DFT results

With r2SCAN+rVV10, we obtain for the etch reaction MnCl2(s) + 2 H(Me2amd)(g) → Mn(Me2amd)2(g) + 2 HCl(g) (Me2amd = N,N'-dimethylacetamidinate) of bulk MnCl2 (space group R-3m) an overall reaction energy per atom removed of 3.35 eV.
Calculations on wurtzite-structure MgO with 1 of its Mg atoms replaced by Zn, 16 formula units per cell (stress-free, space group Amm2) with r2SCAN+rVV10 (remark: not checked against measurements; the wurtzite cell's phonons weren't tested) yield a shortest lattice constant of 3.471 Å, a middle lattice constant of 3.471 Å, a longest lattice constant of 4.180 Å, a volume per formula unit of 21.80 Å³ and a largest displacement from an ideal site of 0.48 Å.